Formula	Theory	Change in zero-point energy upon adsorption [eV]	Bader net charge Q_ads [e]	Work function change upon adsorption at one adsorbate per 1.58 nm² [eV]	Highest adsorbate normal-mode frequency (harmonic approximation) [1/cm]
SiCl₂ adsorbed on Si-terminated PtSi(011) (axes b < a < c)	rev-vdW-DF2	0.05	0.15	0.24	489